With PET-OMAD-S (machine-learned potential), we obtain for AlB2-type HfB2 in #191 (uniaxial [0001] strain of -2.4%) a strain energy per atom of 5.782 meV/atom and a uniaxial stress (tension positive) of -7.922 GPa.
With CHGNet 0.3.0 (machine-learned potential), we obtain for beta-Li3Sb (+3.6% shear deformation between [001] and [110]) a strain energy per atom of 1.044 meV/atom and a τ_shear of 0.567 GPa.
With PET-MAD-S 1.6 (machine-learned potential), we obtain for B4 ZnO (under biaxial strain of +1.2% in the (0001) plane) a strain energy per atom of 2.337 meV/atom and a mean in-plane stress σ_∥ (positive = tensile) of 2.622 GPa.
With PET-OMAD-S+D3(BJ) (machine-learned potential), we obtain for trigonal BaMg2Sb2 in #164 (+1.6% biaxial strain parallel to (0001), zero out-of-plane strain) a strain energy per atom of 4.693 meV/atom and a mean in-plane stress σ_∥ (positive = tensile) of 1.499 GPa.
Calculations on cubic Li in #229 (under biaxial strain of -1.6% in the (001) plane) with MEAM (force field) yield a strain energy per atom of 0.617 meV/atom and a mean in-plane stress σ_∥ (positive = tensile) of 0.005 GPa.
Calculations on ZnTe in F-43m (+3% uniaxial strain along [111], other dimensions held) with PBEsol yield a strain energy per atom of 5.609 meV/atom.
Calculations on tetragonal KLiSe in #129 (+1.5% biaxial strain parallel to (110), zero out-of-plane strain) with PET-MAD-S 1.6 (machine-learned potential) yield a strain energy per atom of 1.990 meV/atom and a mean in-plane stress σ_∥ (positive = tensile) of 0.847 GPa.
Calculations on 2H graphite (C) (+2.4% biaxial strain parallel to (0001), zero out-of-plane strain) with rev-vdW-DF2 yield a strain energy per atom of 35.42 meV/atom and a mean in-plane stress σ_∥ (positive = tensile) of 26.77 GPa.